| Compound | Space group | Functional | Density ρ [g/cm3] | Energy relative to competing phases [meV/atom] | Cohesive energy of the solid [eV per atom] | Electronic DOS g(EF) [per eV per atom] |
|---|---|---|---|---|---|---|
| tetragonal NiRh₃ | I4/mmm | DFT (r2SCAN) | 11.67 | 17 | 5.21 | 1.05 |